1. CSe2 (carbon diselenide) (space group Cmce, #64), at 3 GPa: MACE-MPA-0 (machine-learned potential) (remark: doubtful: it includes the strain energy of another functional's geometry) enthalpy relative to the P42/mnm structure 0.43 meV/atom
2. CS2 (carbon bisulfide) (space group Cmce, #64), at 2 GPa: r²SCAN+D3(BJ) enthalpy relative to the P42/mnm structure -23.09 meV/atom